Computed values

linear response in r2SCAN predicts that TmTa4B10 [Cmmm] has a λ_e-ph of 0.54.
linear response in r2SCAN gives Sc6O5N [C2/m] (spin-orbit: if heavy) a λ_e-ph of 0.52.
linear response in r2SCAN predicts that Zr6N5 [C2/m] has a λ_e-ph of 0.58.
linear response in r2SCAN predicts that BiSnIn [R3m] has a λ_e-ph of 1.76.
linear response in r2SCAN predicts that Ga2Mo3Nb2Ti [C2] (spin-orbit: if heavy) has a λ_e-ph of 1.27.
linear response in r2SCAN gives Zr7N6H2 [R-3m] a λ_e-ph of 0.32.
linear response in r2SCAN gives Ga2Ba3Ge4 [P31m] a λ_e-ph of 1.03.
linear response in r2SCAN predicts that LiPrTe [I4/mmm] has a λ_e-ph of 0.28.
linear response in PBEsol predicts that CoMgLiB6 [Pmma] has a λ_e-ph of 0.50.
linear response in r2SCAN gives AuPd8Ge2 [C2/m] a λ_e-ph of 0.21.
linear response in r2SCAN gives Nb6C5N [C2/m] a λ_e-ph of 0.98.
linear response in r2SCAN predicts that ScGe [Cmcm] has a λ_e-ph of 0.27.
linear response in r2SCAN predicts that Mo2Sc2C3 [C2/m] (spin-orbit: if heavy) has a λ_e-ph of 0.30.
linear response in r2SCAN gives Ti3ZrN3 [C2/m] a λ_e-ph of 0.46.
linear response in r2SCAN gives W9C4 [R32] a λ_e-ph of 0.62.
linear response in PBEsol predicts that AuLiGe [P63/mmc] has a λ_e-ph of 0.76.
linear response in r2SCAN predicts that Al5Cu4Ni [C2/m] has a λ_e-ph of 0.22.
linear response in r2SCAN gives Nb3Ti [P2/m] a λ_e-ph of 1.33.
linear response in r2SCAN gives LaB12 [Fm-3m] (spin-orbit: if heavy) a λ_e-ph of 0.26.
linear response in r2SCAN predicts that ScPtAl2 [Cmcm] has a λ_e-ph of 0.32.
linear response in r2SCAN gives RuThAsO [P4/nmm] a λ_e-ph of 0.92.
linear response in r2SCAN gives LiB [R-3m] (spin-orbit: if heavy) a λ_e-ph of 0.72.
linear response in r2SCAN predicts that D8m V5Si3 (spin-orbit: if heavy) has a λ_e-ph of 0.37.
linear response in r2SCAN gives RuMg3Y2 [P4/mmm] (spin-orbit: if heavy) a λ_e-ph of 0.23.